HSE06 ΔSCF on r2SCAN geometries predicts that a defect pair of a substitutional nitrogen impurity at the phosphorus site and a vacant phosphorus site (NP–VP) in InP (charge -1, atom: P with 4 In at 2.54 to 2.63 Å, 4.1 Å from the defect) (remark: such values missed their lab check, which had only other elements; one k-point can split like atoms by about 0.3 eV) has a P 2p core-level binding energy shift from the defect-free crystal of -0.46 eV.
PBEsol ΔSCF on r2SCAN geometries predicts that a defect pair of a substitutional cadmium impurity at the gallium site and interstitial hydrogen (Cd_Ga–H_i) in GaP (charge 0, atom: P with 3 Ga at 2.33 to 2.34 Å and 1 Cd at 2.44 Å, 2.4 Å from the defect) (remark: such values missed their lab check, which had only other elements; one k-point can split like atoms by about 0.3 eV) has a P 2p core-level binding energy shift from the defect-free crystal of -0.28 eV.
r2SCAN ΔSCF gives a defect pair of a phosphorus substitutional and a tin substitutional (PGe–SnGe) in Ge (at the measured lattice, charge +1, atom: P with 3 Ge at 2.41 Å and 1 Sn at 2.56 Å, part of the defect) (remark: such values missed their lab check, which had only other elements; one k-point can split like atoms by about 0.3 eV) a P 2p core-level shift with respect to P_Ge in the +1 charge state of -0.15 eV, a P 2p initial-state CLS vs. P_Ge (q = +1) of -0.16 eV and a final-state contribution to the P 2p core-level shift relative to P on the Ge site in charge state +1 of 0.01 eV.
PBEsol ΔSCF on r2SCAN geometries gives a substitutional phosphorus impurity at the nitrogen site (PN) in AlN (charge +4, atom: P with 2 N at 1.76 to 1.88 Å and 4 Al at 2.16 to 2.57 Å, part of the defect) (remark: such values missed their lab check, which had only other elements; metastable, as the same atoms form a lower defect; an unsure alignment) a P 2p core-level shift with respect to P_Al in the +2 charge state of -1.71 eV.